[DFT-HSE06] MgSn2As2 (R-3m), (11-20) surface, t_film = 8.1 Å (remark: doubtful: this k-mesh is coarse for a metal): ionization potential = 4.74 eV
[vdW-DF3-opt2] RuZnSn4 (I4/mcm), neutral Zn-on-Sn antisite, 24-atom cell, from the pure elements (remark: doubtful: it includes the strain energy of another functional's geometry): formation energy = 0.00 eV